First-principles data

A pair made of the H interstitial and an Al monovacancy (H_i–V_Al) in 2H-aluminium nitride (charge -1, spin 1/2, about Cs symmetry, nucleus: H with 1 N at 1.03 Å, part of the defect, 2.65 Å from the atom with the most spin) was studied in PBEsol on HSE06 geometries, where its isotropic ¹H hyperfine coupling a equals 0.12 MHz, its axial ¹H hyperfine coupling b (A∥ = a + 2b) equals 2.41 MHz and its net spin on the atom (in its Voronoi cell) equals 0.007 electrons.
A vacancy of C next to interstitial H in C (Fd-3m) (charge -2, spin 1/2, about Cs symmetry, nucleus: H with 1 C at 1.10 Å, part of the defect, 1.96 Å from the atom with the most spin) was studied in DD-PBE0 on HSE06 geometries, where its isotropic ¹H hyperfine coupling a equals 0.35 MHz, its axial ¹H hyperfine coupling b (A∥ = a + 2b) equals -7.17 MHz and its net spin on the atom (in its Voronoi cell) equals 0.045 electrons.
Interstitial H next to interstitial O in bixbyite In2O3 (Ia-3) (charge 0, spin 1/2, about C1 symmetry, nucleus: H with 1 O at 0.98 Å, part of the defect, 3.44 Å from the atom with the most spin) was studied in r²SCAN on HSE06 geometries (remark: this charge is never the stable one), where its isotropic ¹H hyperfine coupling a equals 0.75 MHz, its axial ¹H hyperfine coupling b (A∥ = a + 2b) equals 1.67 MHz and its net spin on the atom (in its Voronoi cell) equals 0.001 electrons.
Within PBEsol on HSE06 geometries, the H interstitial (H_i) in orthorhombic Si2N2O (disilicon dinitride oxide) (Cmc2_1) (charge 0, spin 1/2, about Cs symmetry, nucleus: H with 2 O at 2.34 to 2.44 Å and 2 N at 2.55 Å, part of the defect and with the most spin) (remark: this charge is never the stable one) is found to have an isotropic ¹H hyperfine coupling a of 1320 MHz, an axial ¹H hyperfine coupling b (A∥ = a + 2b) of -1.03 MHz and a net spin on the atom (in its Voronoi cell) of 0.823 electrons.